Simulation summary

## Ta4Nb3Ni6 [R-3m]
r²SCAN results
nearest-neighbour spacing d(Ni–Ni): 2.40 Å
minimum Nb–Ni interatomic distance: 2.57 Å
minimum Ta–Ni interatomic distance: 2.65 Å

## orthorhombic RbLuZnSe₃ [Cmcm]
r2SCAN+rVV10 results
m*_DOS (electrons): 0.80 m_0
effective DOS N_c (T = 300 K): 1.8e+19 per cm³
splitting between the lowest and second-lowest conduction bands: 0.32 eV
m_h*: 0.60 m_0
effective hole mass for density of states calculations: 1.0 m_0
effective density of states in the valence band at 300 K: 2.6e+19 per cm³

## MgZrPt6 [P4/mmm]
r²SCAN results
average interband contribution to Im(ε) in the 800–2500 nm range: 29

## monoclinic Sr₂CeThAs₄ [P2/m]
r2SCAN+rVV10 results
E_form: -1.56 eV/atom

## monoclinic Y₂CoPdO₆ [P2₁/c]
r2SCAN+U results
splitting between the top valence band and the next same-spin band: 0.00 eV

## orthorhombic Bi₃BS₆ [Cmc2₁]
r²SCAN results
bulk/shear modulus ratio: 3.73
longitudinal speed of sound: 3.54 km s⁻¹
transverse sound velocity: 1.57 km s⁻¹
average speed of sound: 1.77 km s⁻¹
characteristic Debye temperature Θ: 185 K
κ_min: 0.46 W/m-K

## Sc2ZrGaN [P4/mmm]
r²SCAN results
orbital-resolved DOS at E_F for Sc 3d (eV⁻¹ per Sc atom): 0.63
orbital-resolved DOS at E_F for Zr 4d (eV⁻¹ per Zr atom): 0.84
orbital-resolved DOS at E_F for Ga 4s (eV⁻¹ per Ga atom): 0.001
orbital-resolved DOS at E_F for Ga 4p (eV⁻¹ per Ga atom): 0.025
orbital-resolved DOS at E_F for N 2p (eV⁻¹ per N atom): 0.041

## tetragonal CaCd₂F₆ [P4₂/mnm]
r²SCAN results
per-atom electron population of the occupied Cd(4d) states: 10
band center ε_4d − E_VBM of occupied Cd states: -4.67 eV
per-atom electron population of the occupied F(2p) states: 5.8
band center ε_2p − E_VBM of occupied F states: -1.64 eV

## SrLa2InN [P4/mmm]
r2SCAN+rVV10 results
reflectivity for light of wavelength 450 nm: 44 %
reflectivity for light of wavelength 550 nm: 48 %
reflectivity for light of wavelength 633 nm: 50 %
reflectivity for light of wavelength 650 nm: 49 %

## monoclinic Ag₃Cr₂TiSe₆ [C2/m]
r²SCAN results
principal EFG component V_zz at the Cr site: 0.52 ×10²¹ V/m²
chromium electric field gradient (EFG) asymmetry parameter: 0.44
magnitude of C_Q(Cr): 1.88 MHz
highest Cr NQR frequency: 0.969 MHz
principal EFG component V_zz at the Ti site: 6.59 ×10²¹ V/m²
titanium electric field gradient (EFG) asymmetry parameter: 0.75

## cubic YAg₅ [F4̄3m]
r²SCAN results
imaginary part of the interband dielectric function at 0.5 eV: 139
imaginary part of the interband dielectric function at 0.75 eV: 70
imaginary part of the interband dielectric function at 1 eV: 22
imaginary part of the interband dielectric function at 1.25 eV: 15
imaginary part of the interband dielectric function at 1.5 eV: 18
imaginary part of the interband dielectric function at 2 eV: 14

## orthorhombic Ac₃SbN₂ [Cmcm]
r2SCAN+rVV10 results
E above hull: 32 meV per atom
atomization energy per atom: 5.35 eV/atom
calculated density: 7.74 g cm⁻³
formation energy per atom including spin-orbit coupling: -1.370 eV/atom

## Sr3LaAl8 [P3m1]
r²SCAN results
worst-axis ρ_0λ: 20.3 ×10⁻¹⁶ Ω m²

## La2CoPtO6 [R-3]
r2SCAN+U results
splitting between the top valence band and the next same-spin band: 0.01 eV

## orthorhombic Ca₃Sn₂S₇ [Pbam]
HSE results
theoretical bandgap: 1.44 eV

## K3LaU2Se6 [C2/m]
r2SCAN+rVV10 shifted to the HSE06 gap results
theoretical offset of the absorption onset above the band gap: 0.00 eV
optical absorption edge at 10 μm⁻¹ (direct transitions only): 1.45 eV
direct contribution to the absorption coefficient at 589 nm: 17 per μm
ideal solar cell efficiency for a 0.5 μm thick absorber with direct absorption only: 32.5 %

## hexagonal ordered PtZn₂Ga₀.₅Al₀.₅ [P6̄m2]
r²SCAN results
reflectivity for light of wavelength 450 nm: 50 %
reflectivity for light of wavelength 550 nm: 47 %
reflectivity for light of wavelength 633 nm: 50 %
reflectivity for light of wavelength 650 nm: 48 %

## monoclinic C₉H₂₀Cl₄N₄O₂Si [P2₁]
r2SCAN+rVV10 results
per-atom electron population of the occupied N(2p) states: 3.1
band center ε_2p − E_VBM of occupied N states: -4.33 eV
per-atom electron population of the occupied H(1s) states: 0.7
band center ε_1s − E_VBM of occupied H states: -5.20 eV
per-atom electron population of the occupied Si(3p) states: 1.3
band center ε_3p − E_VBM of occupied Si states: -4.91 eV

## tetragonal Ca₂Ga₃Al₄Ge [P4̄m2]
r²SCAN results
E_form: -0.33 eV/atom

## hexagonal Zr₃Mn₃Ge₂Si [P6̄2m]
r²SCAN results
magnetization: 0.63 T
degree of spin polarisation at the Fermi energy: 42 %

## rhombohedral Y₂Co₃Si [R3̄m]
r²SCAN results
E_form: -0.30 eV/atom

## orthorhombic LaIrGa₄ [Cmcm]
r²SCAN results
average partial charge on lanthanum by Bader partitioning: 1.44 e
average partial charge on iridium by Bader partitioning: -1.50 e
average partial charge on gallium by Bader partitioning: 0.02 e

## triclinic Rb₂Pu₃OsO₁₂ [P1̄]
r2SCAN+U results
magnitude of m_s(Os) with SOC: 0.32 μB

## orthorhombic Ru₆ZnSi₅ [Immm]
r²SCAN results
elastic shear modulus: 117 GPa
Young's modulus (Y): 307 GPa
ν: 0.31
calculated density: 9.04 g cm⁻³
bulk modulus: 270 GPa
universal elastic anisotropy index: 0.44

## monoclinic Na₂AgPuBr₆ [P2₁/c]
r2SCAN+U results
average partial charge on sodium by Bader partitioning: 0.89 e
average partial charge on silver by Bader partitioning: 0.56 e
average partial charge on plutonium by Bader partitioning: 1.93 e
average partial charge on bromine by Bader partitioning: -0.71 e

## orthorhombic Rb₂AgSrI₅ [Cmc2₁]
r2SCAN+rVV10 results
per-atom electron population of the occupied Rb(4p) states: 6.0
band center ε_4p − E_VBM of occupied Rb states: -10.27 eV
per-atom electron population of the occupied Ag(4d) states: 9.9
band center ε_4d − E_VBM of occupied Ag states: -2.78 eV
per-atom electron population of the occupied I(5p) states: 5.7
band center ε_5p − E_VBM of occupied I states: -1.71 eV

## cubic Hf₃Ni₃As₄ [I4̄3d]
r²SCAN results
minimum Ni–As interatomic distance: 2.39 Å
minimum Hf–Ni interatomic distance: 2.63 Å

## orthorhombic NaTiF₄ [Pbcn]
r2SCAN+U results
bulk/shear modulus ratio: 2.20
longitudinal speed of sound: 5.27 km s⁻¹
transverse sound velocity: 2.80 km s⁻¹
average speed of sound: 3.13 km s⁻¹
characteristic Debye temperature Θ: 395 K
κ_min: 1.1 W/m-K

## monoclinic BaMg₃TiN₄ [Cm]
r²SCAN results
energy spacing of the two uppermost valence bands: 0.10 eV

## cubic Ni₂PdS₄ [Fd3̄m]
r²SCAN results
mean atoms-in-molecules (AIM) basin volume for Ni: 9.4 Å³
mean atoms-in-molecules (AIM) basin volume for Pd: 19.1 Å³
mean atoms-in-molecules (AIM) basin volume for S: 18.5 Å³

## tetragonal Ca₂RuIr₃Si₄ [P4̄m2]
r²SCAN results
magnitude of C_Q(Ru): 113 MHz
highest Ru NQR frequency: 33.8 MHz

## monoclinic ScNb₅C₃ [C2/m]
r²SCAN results
DOS(E_F): 0.40 per eV per atom